Compound; Symmetry; Theory; Result
Ti4TaCo; Cmmm; r²SCAN; avg. Im ε_inter for λ from 800 to 2500 nm 40
chalcopyrite ZnSnP2; I-42d; r²SCAN; "⟨q_Bader⟩(Zn) 0.67 e; ⟨q_Bader⟩(Sn) 1.04 e; ⟨q_Bader⟩(P) -0.85 e"